Computed values

Q: What does SevenNet-l3i5 (machine-learned potential) give for trigonal Ca1 O4 Zn3 [#156]?
A: The E_f is -1.73 eV/atom.

Q: What does DFT-LDA give for AlN [P-6m2] (remark: doubtful: it relaxed to a cell whose proportions differ from the given one's by over 8%)?
A: The lowest zone-center optical phonon frequency (negative if imaginary) is -293.5 cm^-1.

Task: estimate the DFT-LDA result for cubic MoC (molybdenum monocarbide) [#216].
Answer: cell volume per atom 12.3 Å^3/atom

Task: estimate the PET-OMat-S (machine-learned potential) result for trigonal Ge2 Sn1 Te3 [#164] ((0001)-plane biaxial strain: +2%, cell clamped out of plane).
Answer: strain-induced change in total energy 6.342 meV atom⁻¹ and average in-plane stress (tensile positive) 1.685 GPa

Q: What does HSE06@PBE give for a free-standing 2D crystal of Hf1 S1 Se1 (uniaxial Δa/a0 = +3.2% at fixed transverse dimensions, with a the shortest lattice vector)?
A: The theoretical band gap Eg is 1.66 eV.

Q: What does PBE+D3(BJ) give for hexagonal Mo1 Se1 Te1 [#186] ((0001)-plane biaxial strain: +1%, cell clamped out of plane)?
A: The mean NN distance is 2.604 angstrom, the shortest Te–neighbor distance in the first coordination shell is 2.717 angstrom and the maximum first-shell Te–neighbour separation r_max is 2.717 angstrom.

Q: What does rev-vdW-DF2 give for Sn3GeO4 [C2/m]?
A: The shortest Ge–neighbor distance in the first coordination shell is 1.916 angstrom and the maximum first-shell Ge–neighbour separation r_max is 1.941 angstrom.

Task: estimate the vdW-DF-C09 result for NiSi2 [Fm-3m] (+3% biaxial strain in the (111) plane) (remark: doubtful).
Answer: strain-induced change in total energy 17.95 meV atom⁻¹

Q: What does HSE06@PBE give for α-germanium monosulfide?
A: The theoretical band gap Eg is 1.66 eV.
Experimentally, it has a band gap of 1.8 eV (300 K).

Task: estimate the r²SCAN result for Ba2TiPbO6 [Amm2] (+1.5% biaxial strain in the (001) plane).
Answer: maximum first-shell Ti–neighbour separation r_max 1.953 angstrom and strain component in the direction normal to (001) -1.028 %

Q: What does PET-OMat-S (machine-learned potential) give for orthorhombic Fe3 Ni2 [#69]?
A: The cell volume per atom is 11.3 Å^3/atom.

Task: estimate the GGA-PBEsol result for BaZrO2Cl2 [P4mm] (at 8 GPa) (remark: doubtful).
Answer: reciprocal of the direction-averaged inverse hole effective mass 1.493 m_e